Calculations on BiTi4N2S (space group P-6m2) with DFT-r2SCAN yield a real part ε1 of the complex permittivity for 633 nm light of -2.4 and an imaginary permittivity ε″ at 633 nm of 18.
With DFT-r2SCAN, we obtain for TiNiPtAl (space group No. 216) a real part ε1 of the complex permittivity for 633 nm light of 12 and an imaginary permittivity ε″ at 633 nm of 14.
Calculations on Mg5RhPd4 (space group No. 123) with DFT-r2SCAN yield a real part ε1 of the complex permittivity for 633 nm light of -9.6 and an imaginary permittivity ε″ at 633 nm of 10.
Calculations on CuAg12Au3 (space group P4/mmm) with DFT-r2SCAN yield a real part ε1 of the complex permittivity for 633 nm light of -16 and an imaginary permittivity ε″ at 633 nm of 1.5.
With DFT-r2SCAN, we obtain for La3Pd3Cu2 (space group Cmcm) a real part ε1 of the complex permittivity for 633 nm light of -3.1 and an imaginary permittivity ε″ at 633 nm of 14.
Calculations on La2Ni4Ga3Ge (space group No. 115) with DFT-r2SCAN yield a real part ε1 of the complex permittivity for 633 nm light of -6.2 and an imaginary permittivity ε″ at 633 nm of 16.
With DFT-r2SCAN, we obtain for Mo2Ir3Zn (space group No. 123) a real part ε1 of the complex permittivity for 633 nm light of 3.3 and an imaginary permittivity ε″ at 633 nm of 36.
With DFT-r2SCAN, we obtain for Pd4Pt5Ge4 (space group No. 87) a real part ε1 of the complex permittivity for 633 nm light of -1.3 and an imaginary permittivity ε″ at 633 nm of 16.